Calculated properties

HSE06@PBE run on cadmium zinc sulfide CdZnS2 (R3m), uniaxial strain ε = -0.8% along [0001] finished: calculated band gap = 2.34 eV
PBEsol run on Al8 As1 P7 (R3), fixed Ga8P7As cell finished: calculated band gap = 0.90 eV
PBE0 run on NaMnBi intermetallic (P4/nmm) finished: calculated band gap = 1.78 eV
PBEsol run on HfZr3Si4 (Pmmm), on the lattice of HfTi3Si4 finished: DOS within ~0.2 eV of EF = 0.385 states/eV per atom
r2SCAN run on rutile NiF2 (P42/mnm), -0.8% (001) biaxial strain finished: largest local magnetic moment (spin contribution) = 1.738 μB, strain energy Es = 1.090 meV per atom, ⟨σ∥⟩ (tension positive) = -1.536 GPa; vs lab value: unstrained NiF2 (rutile, P42/mnm): ordered moment 2 μB (for Ni)
r²SCAN+SOC run on tantalum molybdenum carbide Ta3Mo2C5 (Immm) finished: DOS within ~0.2 eV of EF = 0.439 states/eV per atom
rev-vdW-DF2 run on chromium iron selenide CrFeSe2 (P-4m2) finished: mass per unit volume = 5.904 g/cc, mean nearest-neighbor separation = 2.385 Å, cell length a = 3.583 Å, unit-cell edge length c = 5.823 Å, Cr-site bond length averaged over the 8 nearest neighbours = 2.460 Å
PW91 run on zirconium titanium tin sulfide ZrTi2SnS8, isolated sheet, +1% in-plane biaxial strain finished: valence band maximum below the vacuum level = 6.26 eV